Calculated properties

tribarium tungstate (Ba$_{3}$WO$_{6}$) (space group Fm$\bar{3}$m, No. 225) by DFT (r2SCAN) → mean Bader atomic volume of barium 24.4 Å^3, mean Bader atomic volume of tungsten 8.4 Å^3, mean Bader atomic volume of oxygen 15.3 Å^3
Ni$_{2}$La$_{2}$I (space group P$\bar{6}$m2, No. 187) by r2SCAN+rVV10 → σ$_{abs}$/V for a small spherical nanoparticle in water at λ = 400–700 nm 18 μm²/μm³, σ$_{abs}$/V for a small spherical nanoparticle in water at λ = 700–1350 nm 6.6 μm²/μm³
Rb2LaNpTe4 (space group P2/m) by r2SCAN+rVV10 → net magnetic moment μ 0.00 Bohr magnetons per atom
TiScC$_{2}$ (space group P6$_{3}$/mmc, No. 194) by DFT (r2SCAN) → formation energy from the elements -0.73 eV atom⁻¹
SrSb$_{2}$Te$_{4}$ (space group Cmcm, No. 63) by r2SCAN+SOC → r²SCAN energy gap with spin-orbit interaction 0.00 eV
CsTl2MoCl6 (space group P21/c) by r2SCAN+U+rVV10 → shortest Mo–Cl bond length 2.47 Å, shortest Tl–Cl bond length 3.06 Å, shortest Cs–Cl bond length 3.35 Å
Tl$_{2}$SeBr$_{4}$Cl$_{2}$ (space group I4/mmm, No. 139) by r2SCAN+rVV10 → ΔE(VB1–VB2) 0.00 eV
Sc$_{6}$PS$_{5}$ (space group C2/m, No. 12) by DFT (r2SCAN) → perceptual lightness L* 69, redness (a*) 14, CIE 1976 b* coordinate 60, chroma (C*$_{ab}$) 62
Rb4ZnSb2 (space group R-3m) by r2SCAN+rVV10 → mean Bader atomic volume of rubidium 35.1 Å^3, mean Bader atomic volume of zinc 31.3 Å^3, mean Bader atomic volume of antimony 68.3 Å^3
Ta$_{3}$YO$_{9}$ (space group P2$_{1}$/m, No. 11) by DFT (r2SCAN) → single-crystal elastic constant C44 60.8 GPa, single-crystal elastic constant C55 123 GPa, single-crystal elastic constant C66 73.8 GPa, single-crystal elastic constant C15 -0.5 GPa, single-crystal elastic constant C25 14.0 GPa, single-crystal elastic constant C35 -4.6 GPa
Ni6RhGe (space group C2/m) by DFT (r2SCAN) → mean Bader atomic volume of nickel 10.5 Å^3, mean Bader atomic volume of rhodium 14.3 Å^3, mean Bader atomic volume of germanium 12.6 Å^3
Mg$_{2}$YS$_{3}$ (space group P$\bar{3}$m1, No. 164) by DFT (r2SCAN) → volume 18.9 Å^3/atom
GaZnNi$_{2}$ (space group P4/mmm, No. 123) by DFT (r2SCAN) → perceptual lightness L* 75, redness (a*) 0.00, CIE 1976 b* coordinate 12, chroma (C*$_{ab}$) 12
Al$_{2}$MnBr$_{2}$Cl$_{6}$ (space group C2/m, No. 12) by r2SCAN+U+rVV10 → distance to the convex hull 48 meV/atom, ρ$_{calc}$ 2.63 g/cm3
CaLa4Co2 (space group P-1) by DFT (r2SCAN) → Ca-3d N(E$_{F}$) per eV per Ca atom 0.61, La-5d N(E$_{F}$) per eV per La atom 0.71, La-4f N(E$_{F}$) per eV per La atom 0.061, Co-3d N(E$_{F}$) per eV per Co atom 0.33
La4AuPTe2 (space group P2/m) by r2SCAN+rVV10 → dip position in the reflection spectrum 580 nm, reflectance at the dip 21 %